Calculated properties

Al2RuTi (space group Fm-3m) was studied in PBEsol, where its net moment equals 0.11 μB/atom. Within r2SCAN, Tl2O6BrCl (space group R3m) is found to have a mean electronic relative permittivity of 3.407, a long-wavelength refractive index (mean over directions) of 1.846 and a birefringence (extraordinary less ordinary index) of -0.157. NaBeSb (space group P63/mmc) was studied in r2SCAN, where its mean electronic relative permittivity equals 8.533 and its long-wavelength refractive index (mean over directions) equals 2.921. Within MACE-MPA-0 (machine-learned potential), AlGa2ScN4 (space group Amm2) is found to have a lowest optical phonon at the zone centre (negative if imaginary) of 118.3 cm⁻¹. In2Ni3Se2 shandite (at 16 GPa) was studied in SevenNet-0 (machine-learned potential) (remark: without LO-TO splitting), where its top optical phonon equals 346 cm-1. Within PBEsol, Sb2CrO2Se3 (space group I4/mmm) is found to have a transverse speed of sound in a polycrystal of 2.374 km/s and an elastic Debye temperature of 304.6 K. Within PBEsol, AuNaS (space group Cmcm) is found to have a hole mass (harmonic mean over directions) of 0.722 m_e, a shear modulus (Hill average) of 8.05 GPa, a Young's modulus (Hill average) of 21.54 GPa, a Poisson's ratio (Hill average) of 0.339 and a longitudinal speed of sound in a polycrystal of 2.320 km/s. Na2CsBN2 (space group I4/mmm) was studied in PBEsol, where its long-wavelength refractive index (mean over directions) equals 1.940 and its birefringence (extraordinary less ordinary index) equals 0.078. Ta3W5 (space group P4/mmm) was studied in r2SCAN+SOC, where its computed band gap equals 0.00 eV. Ba4GeP (space group P4/mmm) (+1.8% shear strain between [110] and [001]) was studied in r2SCAN (remark: without LO-TO splitting), where its top optical phonon equals 187 cm-1. Within PBEsol+D3(BJ), MgZnGeS4 (space group I-4) is found to have a volume of 20.3 Å³/atom. BiTaTi2 (space group P4/mmm) was studied in r2SCAN, where its elastic Debye temperature equals 314.5 K.